DFT results

product complex of the gas-phase ligand exchange Pt(CH3)3Cp + AlH3 → PtH(CH3)3 + AlH2Cp, singlet spin state by ωB97X-D3(BJ) -> Mayer bond order of the extra carbon–aluminum bond connecting the two reactant fragments 0.82, net charge of the first reactant fragment from Hirshfeld population analysis -0.05 e